[rev-vdW-DF2//r2SCAN+rVV10] a-Al2O3 (7.2 OH/nm²), Mo(CO)6 adsorbed on a full inhibitor layer of 2,2,6,6-tetramethyl-3,5-heptanedione (enol) (bound by Hthd + OH* → C11H19O2* + H2O; 1.8 per nm²), less one molecule per cell,, cell footprint 1.11 nm² (remark: not checked against measurements; one patch of a glass that a learned potential made; the slab has a lower form): molecular adsorption energy (negative if bound) = -0.56 eV
[HSE06-D3(BJ)//r2SCAN+rVV10] amorphous SiO2 with 4.1 OH per nm², MoOCl4 adsorbed on a full inhibitor layer of trimethoxy(propyl)silane (bound by Si(nPr)(OMe)3 + H* → SiC5H13O2* + CH4O; 2.8 per nm²), 1.45 nm² cell (remark: not checked against measurements; one patch of a glass that a learned potential made; the slab has a lower form): molecular adsorption energy (negative if bound) = -0.62 eV
[optB88-vdW//r2SCAN+rVV10] Cu (111), bare, HfCl4 adsorbed on a full inhibitor layer of (dimethylamino)dimethyl(octyl)silane (bound by SiMe2(nOct)(NMe2) → SiC12H28N* + ½ H2; 1.3 per nm²), cell footprint 1.48 nm² (remark: not checked against measurements): molecular adsorption energy (negative if bound) = -0.55 eV
[HSE06-D3(BJ)//r2SCAN+rVV10] β-Si3N4(0001) with 6.0 OH and 6.0 NH per nm², bis(ethylcyclopentadienyl)ruthenium adsorbed on a full inhibitor layer of (dimethylamino)trimethylsilane (bound by SiMe3(NMe2) + H* → SiC3H9* + C2H7N; 2.0 per nm²), less one molecule per cell,, 1.50 nm² cell (remark: not checked against measurements; the slab has a lower form): molecular adsorption energy (negative if bound) = -1.17 eV
[r2SCAN+rVV10] bare Mo(110), MoCl5 adsorbed on a full inhibitor layer of ethanethiol (bound by EtSH → C2H5S* + ½ H2; 5.9 per nm²), 1.54 nm² cell (remark: not checked against measurements; the adsorbed precursor is ionized, so this holds only at about one per cell): molecular adsorption energy (negative if bound) = -2.60 eV
[optB88-vdW//r2SCAN+rVV10] bare Ru(0001), dichlorobis(cyclopentadienyl)hafnium adsorbed on a full inhibitor layer of butanethiol (bound by BuSH → C4H9S* + ½ H2; 5.7 per nm²), 1.57 nm² cell (remark: not checked against measurements): molecular adsorption energy (negative if bound) = -0.71 eV
[rev-vdW-DF2//r2SCAN+rVV10] bare C54-TiSi2(001), HfCl4 adsorbed on a full inhibitor layer of pyridine (bound by pyridine → C5H4N* + H*; 3.8 per nm²), 1.57 nm² cell (remark: not checked against measurements; the slab has a lower form): molecular adsorption energy (negative if bound) = -0.53 eV
[optB88-vdW//r2SCAN+rVV10] bare TiN(100), MoOF4 adsorbed, 1.16 nm² cell (remark: not checked against measurements): molecular adsorption energy (negative if bound) = -4.47 eV
[ωB97M-V//r2SCAN+rVV10] Si(100)-(2×1):H with one H per dimer atom, (benzene)(1,3-cyclohexadiene)ruthenium adsorbed, cell footprint 1.18 nm² (remark: not checked against measurements): molecular adsorption energy (negative if bound) = -0.71 eV
[rev-vdW-DF2//r2SCAN+rVV10] a-WO3 surface (4.1 OH nm⁻²) representing the native oxide of tungsten, bis(cyclopentadienyl)dimethylhafnium adsorbed, cell footprint 1.46 nm² (remark: not checked against measurements; one patch of a glass that a learned potential made): molecular adsorption energy (negative if bound) = -0.83 eV
[r2SCAN+rVV10] Cu2O(100) with 5.6×10¹⁴ cm⁻² bridging OH (copper native oxide model), WF6 adsorbed, cell footprint 1.43 nm² (remark: not checked against measurements): molecular adsorption energy (negative if bound) = -0.84 eV
[r2SCAN+rVV10] a-TiO2 (4.1 OH/nm²), HfI4 adsorbed, cell footprint 1.46 nm² (remark: not checked against measurements; one patch of a glass that a learned potential made): molecular adsorption energy (negative if bound) = -2.26 eV
[optB88-vdW//r2SCAN+rVV10] a-HfO2 (6.7 OH/nm²), bis(ethylcyclopentadienyl)ruthenium adsorbed on a full inhibitor layer of ethanol (bound by EtOH + OH* → C2H5O* + H2O; 5.9 per nm²), cell footprint 1.19 nm² (remark: not checked against measurements; one patch of a glass that a learned potential made): molecular adsorption energy (negative if bound) = -1.07 eV
[r2SCAN+rVV10] a-Ta2O5 (4.7 OH/nm²), MoO2Cl2 adsorbed on a full inhibitor layer of trimethoxy(propyl)silane (bound by Si(nPr)(OMe)3 + H* → SiC5H13O2* + CH4O; 1.6 per nm²), less one molecule per cell,, cell footprint 1.27 nm² (remark: not checked against measurements; one patch of a glass that a learned potential made; the slab has a lower form): molecular adsorption energy (negative if bound) = -1.18 eV
[rev-vdW-DF2//r2SCAN+rVV10] bare Co(0001), MoOF4 adsorbed, 0.84 nm² cell (remark: this method missed its lab check on desorption; the adsorbed molecule has a nearly broken bond): molecular adsorption energy (negative if bound) = -1.09 eV